Computed values

compound & system & functional & remark & result \\
\hline
O dangling bond (backed by one Si) near the interface of SiO2 on Si0.75Ge0.25(110) strained to Si & 5.8 Å into the amorphous SiO2 from interface 1 & HISS & one site in one model; one charge is only metastable; the same calculation in HSE06 missed its lab check & defect transition level (0/-1) above E$_V$ of Si$_{0.75}$Ge$_{0.25}$ -0.45 eV \\
Si dangling bond (backed by two Ge and one Si) with added S near the interface of HfO2/SiO2 on Si0.75Ge0.25(001) strained to Si & 0.6 Å into the Si0.75Ge0.25 from interface 4, the lower (001) face of Si0.75Ge0.25 against SiO2 & TASK & one site in one model; one charge is only metastable; a lower structure may be missing; the passivant also bonds to other atoms; the same calculation in HSE06 missed its lab check & defect transition level (+1/-1) above E$_V$ of Si$_{0.75}$Ge$_{0.25}$ -0.37 eV; defect transition level (0/-1) above E$_V$ of Si$_{0.75}$Ge$_{0.25}$ -0.76 eV \\